tetragonal La2Ag2O2TeSe [P4mm] | r2SCAN | average atomic basin volume of silver from Bader analysis 19.7 Å^3 | average atomic basin volume of lanthanum from Bader analysis 20.1 Å^3 | average atomic basin volume of oxygen from Bader analysis 13.6 Å^3 | average atomic basin volume of tellurium from Bader analysis 34.9 Å^3 | average atomic basin volume of selenium from Bader analysis 28.2 Å^3
tetragonal PdCrO4 [I41md] | r2SCAN | average atomic basin volume of palladium from Bader analysis 10.6 Å^3 | average atomic basin volume of chromium from Bader analysis 6.8 Å^3 | average atomic basin volume of oxygen from Bader analysis 10.6 Å^3
triclinic C19H10BrCl3O [P-1] | r2SCAN+rVV10 | average atomic basin volume of carbon from Bader analysis 10.2 Å^3 | average atomic basin volume of hydrogen from Bader analysis 6.5 Å^3 | average atomic basin volume of oxygen from Bader analysis 18.5 Å^3 | average atomic basin volume of bromine from Bader analysis 36.9 Å^3 | average atomic basin volume of chlorine from Bader analysis 30.0 Å^3
hexagonal Sr2CoCuP2 [P-6m2] | r2SCAN | average atomic basin volume of strontium from Bader analysis 18.4 Å^3 | average atomic basin volume of cobalt from Bader analysis 17.5 Å^3 | average atomic basin volume of copper from Bader analysis 16.9 Å^3 | average atomic basin volume of phosphorus from Bader analysis 26.8 Å^3
triclinic C2H24Co2N22O8 [P-1] | r2SCAN+rVV10 | average atomic basin volume of cobalt from Bader analysis 7.6 Å^3 | average atomic basin volume of carbon from Bader analysis 5.8 Å^3 | average atomic basin volume of oxygen from Bader analysis 15.0 Å^3 | average atomic basin volume of nitrogen from Bader analysis 12.0 Å^3 | average atomic basin volume of hydrogen from Bader analysis 3.0 Å^3
monoclinic InTaOI4 [C2] | r2SCAN+rVV10 | average atomic basin volume of indium from Bader analysis 27.5 Å^3 | average atomic basin volume of tantalum from Bader analysis 12.5 Å^3 | average atomic basin volume of oxygen from Bader analysis 14.6 Å^3 | average atomic basin volume of iodine from Bader analysis 41.4 Å^3
orthorhombic Ti2Ni2Ga [Immm] | r2SCAN | average atomic basin volume of titanium from Bader analysis 10.8 Å^3 | average atomic basin volume of nickel from Bader analysis 15.8 Å^3 | average atomic basin volume of gallium from Bader analysis 15.8 Å^3
SrAl3Ge [I4mm] | r2SCAN | average atomic basin volume of strontium from Bader analysis 19.5 Å^3 | average atomic basin volume of aluminum from Bader analysis 18.3 Å^3 | average atomic basin volume of germanium from Bader analysis 34.0 Å^3